We ran DFT (r2SCAN) on an interfacial N-vacancy–F complex in the coherently strained Al₀.₂₅Ga₀.₇₅N/GaN(0001) heterostructure (1.6 Å into the Al0.25Ga0.75N from interface 2, the N face, (000-1), of GaN against Al0.25Ga0.75N) (remark: one site in one model; not checked against measurements) and found that its binding energy (positive if bound) relative to interstitial F 4.5 Å into the Al0.25Ga0.75N (Fermi level at the VBM of GaN) is 6.82 eV, its binding energy (positive if bound) relative to interstitial F 4.5 Å into the Al0.25Ga0.75N (Fermi level at mid-gap of GaN) is 4.45 eV and its binding energy (positive if bound) relative to interstitial F 4.5 Å into the Al0.25Ga0.75N (Fermi level at the CBM of GaN) is 2.89 eV.